Formula  Space group  Case  Functional  Result
AgMg2AlTe4  I-42m  Sr on Ag's site, in the growth that favours it most  r2SCAN+rVV10 with HSE06 band edges  formation energy in the +1 charge state with the Fermi level at the valence band maximum 0.32 eV; formation energy in the -1 charge state with the Fermi level at the valence band maximum 5.05 eV
V2SiO4  Pnma  (110) surface, ending in 2 O over SiO, O, V and 2 V, from the bulk band edges  r2SCAN+U  CBM depth below vacuum 2.56 eV
CaPdF4  I4/mcm, #140  (112)-oriented surface, terminated by F over 2 F  r2SCAN  occupied surface-state level above the bulk VBM 0.64 eV; isotropic surface stress f (tensile positive) -0.1 N/m
ordered Mg0.75Zn0.25Cl2  R-3m, #166  -  r2SCAN+rVV10  mean atomic volume 21.8 Å3/atom